First-principles data

U₄Sb₄Bi₃As (I4̄2m) / DFT-PBEsol / density: 11.35 g/cm³ / mean distance to the nearest neighbour: 3.056 Å / lattice constant a: 6.053 Å / lattice constant c: 17.09 Å / mean distance from Bi to its 12 nearest neighbours: 3.331 Å / mean distance from As to its 12 nearest neighbours: 3.319 Å
Ca₃La₆BC₂Sn₃ (C2/m) / DFT-r2SCAN / density: 5.335 g/cm³ / mean distance to the nearest neighbour: 2.777 Å / lattice constant a: 12.63 Å / lattice constant b: 7.381 Å / lattice constant c: 8.980 Å / β of the conventional cell: 90.88 °
MnPdNi4 (P-1) / DFT-PBEsol / density: 9.505 g/cm³ / mean distance to the nearest neighbour: 2.463 Å / mean distance from Mn to its 12 nearest neighbours: 2.552 Å
ZrGe3O8 (P2) / DFT-HSE06 / density: 6.130 g/cm³ / mean distance to the nearest neighbour: 1.868 Å / lattice constant a: 4.544 Å / lattice constant b: 5.341 Å / lattice constant c: 4.887 Å / β of the conventional cell: 93.19 °
Zr₂Hf₂Mg₃SrSb₈ (C2/m) / DFT-r2SCAN / density: 6.442 g/cm³ / mean distance to the nearest neighbour: 2.947 Å / lattice constant a: 14.39 Å / lattice constant b: 8.307 Å / lattice constant c: 8.668 Å / β of the conventional cell: 123.6 °
Y₃LaSi₄ (Amm2) / DFT-r2SCAN / density: 4.719 g/cm³ / mean distance to the nearest neighbour: 2.746 Å / lattice constant a: 6.463 Å / lattice constant b: 4.423 Å / lattice constant c: 12.75 Å / mean distance from La to its 6 nearest neighbours: 3.104 Å
RhIr₃CaSr (R3m) / DFT-r2SCAN / density: 12.10 g/cm³ / mean distance to the nearest neighbour: 2.833 Å / lattice constant a: 5.344 Å / lattice constant c: 13.44 Å / mean distance from Sr to its 16 nearest neighbours: 3.196 Å / mean distance from Ca to its 16 nearest neighbours: 3.195 Å
Zn₃Hg₃S₄Te₂ (Cm) / DFT-HSE06 / density: 6.328 g/cm³ / mean distance to the nearest neighbour: 2.466 Å / lattice constant a: 15.39 Å / lattice constant b: 4.192 Å / lattice constant c: 9.973 Å / β of the conventional cell: 105.6 °
GaAl₃AsP₂Bi (Cm) / DFT-HSE06 / density: 4.369 g/cm³ / mean distance to the nearest neighbour: 2.451 Å / lattice constant a: 8.101 Å / lattice constant b: 8.110 Å / lattice constant c: 5.745 Å / β of the conventional cell: 90.11 °
V₂PbSrBaO₈ (R3m) / DFT-HSE06 / density: 5.572 g/cm³ / mean distance to the nearest neighbour: 1.873 Å / lattice constant a: 5.714 Å / lattice constant c: 20.93 Å / mean distance from Ba to its 10 nearest neighbours: 2.859 Å / mean distance from Pb to its 10 nearest neighbours: 2.861 Å
NiZn₃Mg₄O₈ (P3m1) / DFT-r2SCAN / density: 4.235 g/cm³ / mean distance to the nearest neighbour: 1.968 Å / lattice constant a: 6.546 Å / lattice constant c: 5.072 Å / mean distance from Zn to its 4 nearest neighbours: 1.977 Å / mean distance from Ni to its 4 nearest neighbours: 1.975 Å
V3TeSe5 (Cm) / r²SCAN+D3(BJ) / density: 6.137 g/cm³ / mean distance to the nearest neighbour: 2.437 Å / lattice constant a: 13.49 Å / lattice constant b: 3.363 Å / lattice constant c: 8.572 Å / β of the conventional cell: 110.0 °